Simulation summary

With DFT (r2SCAN), we obtain for the intrinsic stacking fault on (111) in Al (Fm-3m) (under 3% tensile strain along the plane's normal, counting the work against that constant stress) (remark: rough) a dilatation normal to the fault plane of 0.06 angstrom.

With ωB97M-V//ωB97X-D3(BJ), we obtain for the gas-phase dissociative electron attachment e⁻ + Zn(EtCp)2 → Zn(EtCp) + EtCp⁻ (remark: not checked against measurements) a thermodynamic threshold (T = 0 K) of 0.88 eV.

With harmonic transition-state theory on r2SCAN+rVV10//rev-vdW-DF2, we obtain for *CF2CCHCCF → *CCCHCCF2 + *F on theta-CuAl2(001) (Al-terminated) (remark: the same calculation in rev-vdW-DF2 missed its lab check on barriers; the saddle has no imaginary mode on a rigid slab; the saddle is mainly another motion than the bond's breaking) a log10(kf/s⁻¹) at 200 °C of 12.8, a log10(kf/s⁻¹) at 300 °C of 12.7, a log10(kf/s⁻¹) at 400 °C of 12.6, a log10 of the site-normalized backward rate constant in s⁻¹ at unit coverages, 300 °C of -6.4 and a log10 of the fraction of gas-phase collisions with the surface that lead to reaction at 300 °C of 0.0.

With transition-state theory on optB88-vdW//r2SCAN+rVV10, we obtain for MoO2Br2 adsorbed on a full inhibitor layer of bis(dimethylamino)dimethylsilane (bound by SiMe2(NMe2)2 → SiC4H12N* + C2H6N*; 1.1 per nm²) on bare TiN(100) (1.78 nm² cell, gas at 10 Pa) (remark: not checked against measurements; with estimated vibrations) a log₁₀ of the equilibrium fractional surface coverage of the undissociated molecule at 400 °C, reactions excluded of 0.0.